Formula & System & Method & Remark & Result \\
\hline
F-43m InAs host with selenium incorporated at 3.7% of the arsenic lattice positions (6.6×10²⁰ cm⁻³) & non-SOC calculation, ordered array of charge-neutral dopants, undoped r2SCAN+rVV10 cell parameters & HSE06 on r²SCAN geometries & not checked against measurements & impurity scattering potential for electrons (rms matrix element times cell volume) at q = 0.60 Å⁻¹ and 1.21 eV from the conduction band edge 88 eV Å³ \\
Hf-doped β-Ga$_{2}$O$_{3}$ (C2/m, 8.33% of Ga sites substituted, 3.2×10²¹ cm⁻³) & periodic supercell, dopant charge state q = 0, site next to 6 O, undoped r2SCAN cell parameters, SOC not included & TASK on r²SCAN geometries & not checked against measurements & impurity scattering potential for electrons (rms matrix element times cell volume) at q = 0.87 Å⁻¹ and 1.74 eV from the conduction band edge 22 eV Å³ \\